Simulation summary

rhombohedral Sn2Se3 (space group R-3m, rhombohedral)
functional: mBEEF
remark: doubtful: it includes the strain energy of another functional's geometry
formation energy from the elements: -0.29 eV atom⁻¹

tetragonal MnNiSi4 (space group P4/mmm, tetragonal)
functional: DFT-HSE06
formation energy from the elements: -0.02 eV atom⁻¹

BaAg2VS4 (space group I222)
functional: PET-OMat-S (machine-learned potential)
formation energy from the elements: -0.88 eV atom⁻¹

rhombohedral Li2NbAsO6 (space group R-3, rhombohedral)
functional: SevenNet-0 (machine-learned potential)
formation energy from the elements: -1.98 eV atom⁻¹

Cd2CuInSe4 (space group Cm)
functional: DFT-r2SCAN
formation energy from the elements: -0.63 eV atom⁻¹

orthorhombic ordered Cd0.5Hg0.5S (space group Pmc21, orthorhombic)
functional: optB88-vdW
formation energy from the elements: -0.47 eV atom⁻¹

PdNiIn3 (space group P3m1)
functional: DFT (LDA)
formation energy from the elements: -0.37 eV atom⁻¹

tetragonal ordered Mg0.6Zn0.4Se (space group I-4m2, tetragonal)
functional: DFT-r2SCAN
formation energy from the elements: -1.20 eV atom⁻¹

hexagonal Ag3In (space group P63/mmc, hexagonal)
functional: r2SCAN+rVV10
formation energy from the elements: -0.06 eV atom⁻¹

trigonal ZrFe5O3 (space group P31m, trigonal)
functional: DFT-PBEsol
formation energy from the elements: -0.78 eV atom⁻¹

tetragonal TaNi3Al2 (space group P4/mmm, tetragonal)
functional: DFT-PBEsol
formation energy from the elements: -0.52 eV atom⁻¹

monoclinic Ca2SnI6 (space group C2/m, monoclinic)
functional: MS2
remark: doubtful: it includes the strain energy of another functional's geometry
formation energy from the elements: -1.42 eV atom⁻¹